Computed values

Ag<sub>3</sub>Ca<sub>2</sub>Ga<sub>3</sub> (Pm), biaxial ε<sub>∥</sub> = +1.5%, (010) plane by DFT-PBE → density of states within about 0.2 eV of the Fermi energy 0.480 states/eV per atom, ΔE vs. the undeformed cell 2.284 meV per atom, mean in-plane stress σ<sub>∥</sub> (positive = tensile) 1.262 GPa